Calculations on the recoil ejection of H3O from the surface of initially bare amorphous HfO2 surface modified by 10.0 added HBr per nm² (kick along the outward normal to the group H3O as a whole, which has no covalent bonds to the surface and whose O lies 1.36 Å below the highest atom, 1.19 nm² cell at 0 K, one trajectory after a recoil of 6.074 eV) with r2SCAN molecular dynamics (remark: a learned potential made the glass) yield a gain in potential energy (at 49.96 fs) of 2.11 eV, a gain in potential energy (at 58.13 fs) of 2.62 eV, a gain in potential energy (at 67.2 fs) of 3.09 eV and a gain in potential energy (at 76.55 fs) of 3.46 eV.
With r2SCAN+rVV10, we obtain for the reaction B-N + HCl → B-Cl + H-N of one molecule with one B-N bond in sp²-hybridized amorphous BN (at the bond with the lowest transition state found) (remark: barely checked against measurements; the glass is a bond-switching model; probably about 0.2 eV too low, to judge by coupled cluster on molecules; the molecule may have easier ways to react) an activation barrier (from the molecule's lowest state beside the bond) of 0.02 eV.
With r2SCAN+rVV10, we obtain for the reaction WF6 → WF5* + F* (dissociative adsorption) on uncovered monoclinic WO3(001) (1.08 nm² cell) (remark: not checked against measurements) an adsorption energy before reaction (negative if bound) of -0.68 eV, a reaction energy (from the separated reactants to the product) of -0.58 eV and a reaction energy (from the separated reactants to the product, at the best site found) of -0.97 eV.
With rev-vdW-DF2, we obtain for the formation of MoI3* and HI* from MoI4* and H* on Si-terminated MoSi2(10-11) (hexagonal phase) (remark: this method puts whole depositions too far uphill; the surface itself rearranges) a reaction energy (each species adsorbed separately) of 1.15 eV.
Calculations on Ba substituting for Al (BaAl) in monoclinic GaAl7N8 in Cm (an ordered alloy, on the 2a site with 4 N neighbours at a mean 1.90 Å) with DFT (r2SCAN) yield a distance from the Ba atom to its nearest neighbour, N (charge 0) of 2.35 Å, a displacement of the Ba atom from the lattice site (charge 0) of 0.19 Å, a distance from the Ba atom to its nearest neighbour, N (charge -1) of 2.40 Å and a displacement of the Ba atom from the lattice site (charge -1) of 0.12 Å.
Calculations on the initial complex of GaHF2 with AlH3 on the gas-phase ligand-exchange pathway to GaH2F + AlH2F (singlet) with ωB97X-D3(BJ) yield an entropy at 298 K and 1 bar relative to the separated reactants of -146.9 J/(mol K), a Ga-Al distance (additional bond between the two reactants) of 2.54 Å, a Ga-Al Mayer bond order (additional bond between the two reactants) of 0.36, a H-Al distance (additional bond between the two reactants) of 1.78 Å, a H-Al Mayer bond order (additional bond between the two reactants) of 0.46 and a total Hirshfeld charge on the first reactant's atoms of -0.09 e.
Calculations on an O atom (bonded to 3 In at 2.06 to 2.12 Å) in In-Ga-O in the amorphous phase (In:Ga at. ratio 2:1) (defect-free, quenched sample 7) with r2SCAN with semicore states (remark: such values missed their lab check; a learned potential made the glass) yield a quadrupole coupling C_Q of ¹⁷O of 5.74 MHz.
Calculations on 2H-MoTe2 (P63/mmc) with Br on 1.56% of the Te sites (4.1×10²⁰ cm⁻³) (bulk layered crystal, periodic array of neutral dopants, at the undoped r2SCAN+rVV10 lattice, site symmetry 3m, no spin-orbit coupling) with r2SCAN on r2SCAN+rVV10 geometries (remark: not checked against measurements; another form is close in energy, and other methods may prefer it) yield a dopant scattering potential for electrons (rms matrix element times cell volume, between states 0.89 Å⁻¹ apart and 0.05 eV from the band edge) of 43 eV Å³.
Calculations on interstitial C near the interface of HfO2/SiO2 on Si(001) (model 2) (0.1 Å into the amorphous SiO2 from interface 3, the second interface of SiO2 with HfO2, bonded to 2 O + 1 Si at charge +2, bonded to 1 Hf + 1 O + 1 Si at charge -1) with DFT (r2SCAN) (remark: one site in one model; includes a wider rearrangement of the stack; not converged with the cell's size; the same calculation in HSE06 missed its lab check) yield an effective correlation energy U (charge +1) of -0.18 eV and an effective correlation energy U (charge 0) of 0.58 eV.
With r2SCAN+rVV10, we obtain for an Al atom (in C3H11AlNO3; bonded to H, O and N, and to O of the surface) of the adsorbed product of the step O-AlH2(NMe3)* + O3 → O-AlH(NMe3)(OOOH)* (earlier: AlH3(NMe3) binds at O-H and loses H as H2) on α-cristobalite SiO2(101) with 4.9 single silanols per nm² (coverage 0.61 per nm²) (remark: the product may have lower forms) a bond length Al-H of 1.58 Å, a bond length Al-O of 1.80 Å, a bond length Al-N of 2.00 Å, a bond length Al-O (to the surface) of 1.70 Å and a height above the adsorbate-free surface's top heavy atom of 1.3 Å.
Calculations on a free-standing (10-10) film of 6 cation layers cut from wurtzite (P63mc) GaN (2×1 cell, bare, doped with 1 Sc for Ga per 33 Å² cell, dopants in the middle layers) with PBEsol on r2SCAN+rVV10 geometries (remark: not checked against measurements) yield a solution energy (taking up rock-salt ScN and giving off wurtzite GaN) of 1.078 eV per Sc and a magnitude of the change on doping in the vacuum-level step of 0.07 eV.
With r2SCAN ΔSCF on r2SCAN+rVV10 geometries, we obtain for a C atom (bonded to 2 H, N and C; one of 2 alike) of intact adsorbed SiMe3(NEt2) on clean W(110) surface (coverage 0.88 per nm²) (remark: not checked against measurements) a core-level C 1s binding-energy shift (relative to C bonded to 2 H, N and C in gaseous SiMe3(NEt2), after adding the adsorbate-free surface's work function) of -0.29 eV, an initial-state part of the C 1s shift (relative to C bonded to 2 H, N and C in gaseous SiMe3(NEt2), after adding the adsorbate-free surface's work function) of 2.17 eV and a final-state (screening) part of the C 1s shift (relative to C bonded to 2 H, N and C in gaseous SiMe3(NEt2), after adding the adsorbate-free surface's work function) of -2.46 eV.
Calculations on Ge on Ga's site next to Mg on Ga's site in wurtzite GaN in P63mc (charge 0, atom: Ge with 4 N at 1.84 to 1.90 Å, part of the defect) with r2SCAN ΔSCF (remark: such values missed their lab check) yield a core-level Ge 2p binding-energy shift (relative to Ge on Ga's site at charge +1) of -0.49 eV, an initial-state part of the Ge 2p shift (relative to Ge on Ga's site at charge +1) of -0.50 eV and a final-state (screening) part of the Ge 2p shift (relative to Ge on Ga's site at charge +1) of 0.01 eV.
With r2SCAN ΔSCF on r2SCAN+rVV10 geometries, we obtain for a C atom (in C12H10Co2O6; bonded to 3 H and C; one of 3 alike) of reacted dicobalt hexacarbonyl tert-butylacetylene (rearranged) on clean Al(111) surface (coverage 0.91 per nm²) (remark: its lab check passed, but had no case like this; other products may be lower; the hole is probably overscreened in this small cell; a charge-transfer final state, so the main line may lie higher) a core-level C 1s binding energy (from the Fermi level, calibrated to one measured line) of 285.13 eV.
Calculations on the band of the antisymmetric stretch of H bonded to B and Ru (mixed with the symmetric stretch of H bonded to B and Ru; the lower in wavenumber of 2 such; one mode per cell) at the reacting site after the step BH3 → BH2* + H* on clean Ru(0001) surface (1.0 nm² cell) with r2SCAN+rVV10 (remark: the product may have lower forms) yield a share of the named motion in the band of 71 %.
Calculations on an O atom (bonded to 3 In; 3.29 Å from the defect) at two interstitial H from a split H2 (charge 0; as one H on metal and a hydroxyl; the metals nearest to either H are In at 1.8 Å, Zn at 2.3 Å, In at 2.6 Å, In at 2.8 Å and In at 3.2 Å) in In-Zn-O in the amorphous phase (In:Zn at. ratio 5:1) with HSE06 on r2SCAN geometries (remark: such values missed their lab check; a learned potential made the glass; the sign means little, as η is near 1) yield a quadrupole coupling C_Q of ¹⁷O of 5.48 MHz.
Calculations on the gas-phase dissociation Te(NH2)(NHtBu) → Te(NHtBu) + NH2 with CCSD(T)//ωB97X-D3(BJ) (remark: not checked against measurements) yield a bond dissociation energy at 0 K of 2.27 eV.
With LDA on rescaled PBEsol geometries, we obtain for the open [11-2] step on the (111) surface of cubic cobalt metal (Co) in Fm-3m (unreconstructed, one layer high, from the vicinal (243) surface with terraces 7.3 Å wide) (remark: the same calculation in r2SCAN+rVV10 missed its lab check) a step formation energy per period of 1019 meV and a step formation energy per length of 242.9 meV/Å.
Calculations on aqueous Si–N cleavage of the SiF3-NHSiH3 cluster model of SiN_x with water as the reactant and H2SO4 as the promoter (3 further explicit waters, etchant at 1 mol/L, its parts already together, associative path) with ωB97M-V/SMD//B3LYP-D4 (remark: this method missed its lab check; no saddle was found, so a constrained structure stands in for it) yield a Gibbs energy of the fifth transition state relative to the separated reactants (Si-N breaks, 25 °C) of 14.9 kJ/mol.
Calculations on β-Ga2O3 (C2/m) with Pb on 4.17% of the Ga sites (1.6×10²¹ cm⁻³) (periodic array of neutral dopants, site beside 6 O, at the undoped r2SCAN lattice, site symmetry m, no spin-orbit coupling) with TASK on r2SCAN geometries (remark: not checked against measurements; another form is close in energy, and other methods may prefer it) yield a shift on doping of the lowest level into which the valence band edge splits (minority spin) of -0.045 eV, a spectral weight of the lowest level into which the valence band edge splits (minority spin) of 15 %, a shift on doping of the second-lowest level into which the valence band edge splits (minority spin) of 0.033 eV and a spectral weight of the second-lowest level into which the valence band edge splits (minority spin) of 72 %.
Calculations on Ti on Si's site next to interstitial H in β-Si3N4 in P63/m (in its lowest form at each charge) with DD-r2SCAN (remark: not checked against measurements) yield a lowest principal value of the elastic dipole (positive if it expands the crystal) (charge -1, Fermi level at the valence band top) of 9.3 eV, a middle principal value of the elastic dipole (positive if it expands the crystal) (charge -1, Fermi level at the valence band top) of 17.0 eV and a highest principal value of the elastic dipole (positive if it expands the crystal) (charge -1, Fermi level at the valence band top) of 22.5 eV.
With RPBE, we obtain for Ga at the Σ3 (110) twist grain boundary in bcc Mo (one solute atom per 0.84 nm²) (remark: only its sign in r2SCAN was checked against measurements) a Rice-Wang change in the work of separation per solute atom (negative if embrittling) (solute at its most stable site on either fracture surface) of -1.10 eV.
With r2SCAN with semicore states, we obtain for a Zn atom (bonded to 4 O at 1.94 to 2.07 Å) in Ga-Zn-O in the amorphous phase (Ga:Zn at. ratio 1:5) (defect-free, quenched sample 3) (remark: such values missed their lab check; a learned potential made the glass) a quadrupole coupling C_Q of ⁶⁷Zn of 34.6 MHz.
Calculations on a Si atom (bonded to 4 H, and to 2 O of the surface) of intact adsorbed SiH4 on OH-terminated m-ZrO2(-111) (4.5 bridging OH nm⁻²) (coverage 0.75 per nm²) with r2SCAN on r2SCAN+rVV10 geometries (remark: a bond of the surface opens) yield a Bader charge of Si (ground state) of 2.87 e, a Bader charge of Si (with the core hole, counting its charge) of 2.22 e and an adsorbate's gain of Bader electrons with the core hole (which overstates the charge transfer) of 0.46.
With DFT (r2SCAN), we obtain for an O atom (bonded to 3 In and 1 Zn; 3.37 Å from the defect) at an O vacancy holding one H (charge +1; as H on metal; the missing O was bonded to 1 In, 1 Ga and 2 Zn; nearest metals Ga at 1.9 Å, Zn at 2.3 Å, In at 2.5 Å, Zn at 2.6 Å and Ga at 3.2 Å) in a-InGaZnO (In:Ga:Zn = 3:2:1) (remark: not checked against measurements; a learned potential made the glass; includes a lasting rearrangement of the glass; without the cell's charged background, about 0.2 eV higher per unit of positive charge; with the core hole its sign may differ) an initial-state O 1s binding-energy shift (relative to its element's mean in the defect-free film) of -0.14 eV and an initial-state O 1s binding-energy shift (relative to the same atom without the defect) of 0.15 eV.
Calculations on Nb at the fcc Cu Σ5 (310)[001] symmetric tilt GB (one solute atom per 0.81 nm²) with RPBE (remark: the same calculation in r2SCAN missed its lab check) yield a segregation energy from a substitutional site in bulk Cu (negative if bound) (most stable site) of -0.93 eV.
With DFT (r2SCAN), we obtain for Co substituting for Si at the (113) twin boundary in C54 TiSi2 (substituting for Si 2.1 Å from the boundary plane, one solute atom per 0.72 nm², with a the shortest axis and c the longest) (remark: not checked against measurements) a segregation energy from a substitutional site in bulk TiSi2 (negative if bound) of -0.59 eV.
With DD-PBE0 on HSE06 geometries, we obtain for Si on La's site next to interstitial H in hexagonal La2O3 in P-3m1 (charge +1, spin 1/2, about C1 symmetry, nucleus: H with 1 O at 0.97 Å and 2 La at 2.79 to 2.82 Å, part of the defect, 2.79 Å from the atom with the most spin) (remark: this charge is never the stable one; probably depends on the cell's size) an isotropic ¹H hyperfine coupling a of 0.20 MHz, an axial ¹H hyperfine coupling b (A∥ = a + 2b) of 0.83 MHz and a net spin on the atom (in its Voronoi cell) of 0.002 electrons.
With PBE0-D3(BJ)//ωB97X-D3(BJ), we obtain for the gas-phase protolysis Pt(CH3)2(cod) + (CH3)2NNH2 → Pt(CH3N(CH3)NH)(CH3)(cod) + CH4 (cod: 1,5-cyclooctadiene) (remark: the same calculation in ωB97M-V missed its lab check on activation energies) an activation enthalpy at 298 K (from separated reactants, singlet path) of 125.1 kJ/mol.
With r2SCAN+rVV10, we obtain for a shorted capacitor of tetragonal (P4mm) PbZr0.5Ti0.5O3 (001) between SrO-ended SrVO3(001) electrodes (17 cation planes thick, ending in (Zr,Ti)O2, ordered alloy, cubic perovskite SrVO3 strained to fit the film, abrupt single-domain model) (remark: not checked against measurements) an out-of-plane strain in the film's middle (relative to the bulk at the same in-plane lattice) of -1.4 % and a mean out-of-plane polar cation-anion offset in the bulk of 0.42 Å.
Calculations on a single H-for-Pd substitution in the uppermost atomic plane of Pd(111) (H sits at the side of the vacancy, whose formation is included) with BEEF-vdW on rescaled rev-vdW-DF2 geometries (remark: the same calculation in rev-vdW-DF2 missed its lab check on pure metals) yield a substitution energy (H taken from gaseous ½ H2, Pd returned to solid Pd) of 0.56 eV and a segregation energy (from the like site 4.5 Å deep, negative if this site is favored) of -0.49 eV.
Calculations on an O atom (bonded to 1 In and 3 Zn; 3.65 Å from the defect) at an O vacancy holding one H (charge -1; as H on metal; the missing O was bonded to 1 In and 3 Zn; nearest metals Zn at 1.6 Å, Zn at 1.9 Å, In at 2.1 Å, Zn at 2.5 Å and Zn at 3.1 Å) in amorphous In-Zn oxide (In:Zn = 1:5) with DFT (r2SCAN) (remark: not checked against measurements; a learned potential made the glass; it may ionize in a larger cell; metals trap two of the electrons, and in HSE06 such forms are almost never as stable as charge +1; without the cell's charged background, about 0.2 eV higher per unit of positive charge; with the core hole its sign may differ) yield an initial-state O 1s binding-energy shift (relative to its element's mean in the defect-free film) of 0.48 eV and an initial-state O 1s binding-energy shift (relative to the same atom without the defect) of -0.07 eV.